Nb (columbium) (Im-3m) by PBEsol on rescaled r2SCAN geometries (remark: not checked against measurements) -> area-normalized bulk ballistic conductance G_bal/A along [011] at room temperature 1.91 ×10¹⁵ S/m²
TiN (titanium(III) nitride) (Fm-3m) by PBEsol on rescaled r2SCAN geometries (remark: not checked against measurements) -> area-normalized bulk ballistic conductance G_bal/A along [10-1] at room temperature 1.27 ×10¹⁵ S/m²
PtSi (Pnma) by r²SCAN (remark: not checked against measurements) -> area-normalized bulk ballistic conductance G_bal/A along [100] at room temperature 0.456 ×10¹⁵ S/m²
RuAl (ruthenium monoaluminide) (Pm-3m) by PBEsol + non-self-consistent spin-orbit coupling on rescaled r2SCAN geometries (remark: not checked against measurements) -> area-normalized bulk ballistic conductance G_bal/A along [10-1] at room temperature 1.34 ×10¹⁵ S/m²
Ru (P63/mmc) by RPBE on rescaled r2SCAN geometries (remark: not checked against measurements) -> area-normalized bulk ballistic conductance G_bal/A along [11-20] at room temperature 1.43 ×10¹⁵ S/m²
PtAl (P213) by r²SCAN (remark: not checked against measurements) -> area-normalized bulk ballistic conductance G_bal/A along [100] at room temperature 0.202 ×10¹⁵ S/m²
TaN (tantalum(III) nitride) (P-6m2) by r²SCAN (remark: not checked against measurements) -> area-normalized bulk ballistic conductance G_bal/A along [0001] at room temperature 0.0236 ×10¹⁵ S/m²
TaP (tantalum monophosphide) (I41md) by PBEsol on rescaled r2SCAN geometries (remark: not checked against measurements) -> area-normalized bulk ballistic conductance G_bal/A along [1-10] at room temperature 0.0543 ×10¹⁵ S/m²
RhAl (Pm-3m) by PBEsol + non-self-consistent spin-orbit coupling on rescaled r2SCAN geometries (remark: not checked against measurements) -> area-normalized bulk ballistic conductance G_bal/A along [111] at room temperature 0.429 ×10¹⁵ S/m²
TiSi2 (titanium disilicide) (Fddd), a < b < c axis setting by RPBE on rescaled r2SCAN geometries (remark: not checked against measurements) -> area-normalized bulk ballistic conductance G_bal/A along [100] at room temperature 0.661 ×10¹⁵ S/m²
Al (Fm-3m) by r²SCAN (remark: not checked against measurements) -> area-normalized bulk ballistic conductance G_bal/A along [011] at room temperature 1.37 ×10¹⁵ S/m²
RuSi (ruthenium monosilicide) (Pm-3m) by PBEsol on rescaled r2SCAN geometries (remark: not checked against measurements) -> area-normalized bulk ballistic conductance G_bal/A along [011] at room temperature 0.451 ×10¹⁵ S/m²